Computed values

[HSE06+D3] tetragonal WOCl4 (tungsten oxytetrachloride) (space group No. 79) (remark: D3 may have made this false): calculated least direct gap = 3.08 eV
[DD-r²SCANH with spin-orbit coupling] orthorhombic LaRhO3 (lanthanum rhodate) (space group No. 62), single point on the r2SCAN geometry: calculated least direct gap = 1.74 eV [experimental value: band gap 1.6 eV]
[r²SCAN+rVV10, corrected for spin-orbit coupling] triclinic TlInP2Se6 (space group No. 2): calculated least direct gap = 1.82 eV
[G0W0 from r²SCAN] triclinic AgPd(IO3)3 (space group No. 2), single point on the r2SCAN geometry: calculated least direct gap = 3.55 eV
[an optimally tuned hybrid with spin-orbit coupling] monoclinic KZn4(BO3)3 (space group No. 13), single point on the r2SCAN geometry: calculated least direct gap = 6.64 eV
[G0W0 from r²SCAN] NaGe3P3 (space group Pmc21), on the r2SCAN structure: calculated least direct gap = 2.28 eV
[r²SCANh] orthorhombic Ba8Sn4S15 (space group No. 29), cell and ions relaxed in r2SCAN+rVV10: calculated least direct gap = 2.91 eV [experimental value: band gap 2.31 eV (orthorhombic)]
[G0W0 from r²SCAN] CdMoTeO6 (space group P-421m), on the r2SCAN+rVV10 structure: calculated least direct gap = 5.05 eV [experimental value: band gap 3.59 eV (tetragonal)]
[CAM-B3LYP] orthorhombic PbCuAsS3 (space group No. 31), single point on the r2SCAN geometry: calculated least direct gap = 4.24 eV [experimental value: band gap 1.33 eV (295 K)]
[MS2] orthorhombic calcium zirconate (space group No. 62): calculated least direct gap = 4.37 eV
[r²SCANh] half-Heusler HoNiSb (remark: 4f levels left out): calculated least direct gap = 1.67 eV
[B3LYP] cubic Li2O (lithium oxide) (space group No. 225): calculated least direct gap = 7.70 eV